First-principles data

Y3Ir3Zn (space group Cmcm) was studied in DFT-r2SCAN, where its formation energy equals -0.84 eV atom⁻¹.

Within DFT-r2SCAN, Ge₄Nb₃Zr₂ (space group No. 14) is found to have a formation energy of -0.78 eV atom⁻¹.